DFT results

rev-vdW-DF2 run on the reaction cyclo[C(C(C)(CH2))CHCHCCHCH]* → cyclo[C(C(C)(CH))CHCHCCHCH]* + H* on Ru(10-11) (remark: not checked against measurements) finished: ΔrE for separately adsorbed species = -0.03 eV
rev-vdW-DF2 run on CHCHCHCHCH* → CHCHCCHCH* + H* on Mo(110) (remark: not checked against measurements) finished: ΔrE for separately adsorbed species = -0.44 eV